crystal	symmetry	case	method	remark	magnetic moment [μB per atom]	lab value
C$_{6}$Fe$_{4}$Os$_{4}$Y$_{3}$	Fmmm, #69	-	PBE	-	0.00	-
CrSe	P63/mmc	-	HSE06	not the ground state	1.99	-
Fe5CdO8	I-4m2	-	PBE+U	-	0.29	-
CoFePdRh	Pmmm, #47	-	PBE	-	1.39	-
Ca3Mn2O7	Cmcm	-3.6% uniaxial strain along [001]	PBE	-	0.50	-
kappa-AlCCo$_{3}$	Pm-3m, #221	in the unit cell of MgCo$_{3}$C	TPSS	-	0.36	-
Co$_{3}$Ni$_{3}$TiW	Pmm2, #25	-	PBE	-	0.07	-
AlCo$_{3}$	P-3m1, #164	uniaxially strained by -2% along [11-20]	PBE	-	0.00	-
Al$_{2}$Bi$_{2}$Cr$_{2}$O$_{9}$	Pbam, #55	-	PBE+U	-	0.00	-
HfTi2VO8	P-4m2	+1.2% biaxial strain in the (001) plane	PBEsol	-	0.07	-
cubic O$_{3}$SrV	Pm-3m, #221	-	HSE06	doubtful	0.20	-
HfWV2O8	Cmmm	spins ferromagnetic	PBE	-	0.33	-
Ba2RuNbO6	P4/mmm	-	PW91	-	0.14	-
Mg$_{4}$MnO$_{5}$	I4/mmm, #139	(001) in-plane biaxial strain of -2%	PBEsol	-	0.46	-
AsMnSbV	P3m1, #156	P = 6 GPa	r2SCAN	-	1.05	-
Pb3VO4F3	R3	-	r2SCAN	-	0.00	-
Mn$_{2}$NiSe$_{4}$	Fd-3m, #227	-	WC	doubtful	0.86	-
Gd$_{2}$P$_{5}$Pd$_{5}$Sr$_{2}$	Cmcm, #63	-	PBE+U	-	0.00	-
Co5Ni2Cu	P3m1	on the lattice of Co5Ag2Cu	LDA (VWN)	-	1.20	-
B$_{4}$Co$_{3}$Fe$_{5}$	Cm, #8	(010) in-plane biaxial strain of -1.6%	LDA	doubtful	0.76	-
VWS3Se	P3m1	-	PBE+D3(BJ)	-	0.12	-
B$_{2}$Fe$_{3}$Ni	Cmcm, #63	(001) in-plane biaxial strain of -2%	PBEsol	-	0.86	-
PtSe$_{4}$V	P2/m, #10	-	PBE+D3(BJ)	-	0.21	-
Mo4Mn2TlO17	P-3m1	-	r2SCAN	-	0.29	-
CuVOTe	P4/nmm	-	PBE	-	0.52	-
CCaMnO$_{5}$	Cm, #8	-	r2SCAN	-	0.38	-
B$_{2}$Fe$_{3}$Pt	Fmm2, #42	in the unit cell of Fe$_{3}$NiB$_{2}$	PBEsol	-	0.89	-
manganese antimonide	P6$_{3}$/mmc, #194	initially wurtzite	r2SCAN	-	2.00	saturation moment per atom = 1.75 μB (NiAs type, extrapolated to 0 K)
NbO$_{4}$Ti	P-4m2, #115	P = 3 GPa	r2SCAN	-	0.17	-
Hf$_{2}$VZr	Imm2, #44	(001) in-plane biaxial strain of +0.5%	PBE	-	0.46	-
CuIr	Pm-3m, #221	-	PBEsol	doubtful	0.28	-
Ba$_{4}$CoMnO$_{6}$	Cc, #9	-	r2SCAN	-	0.17	-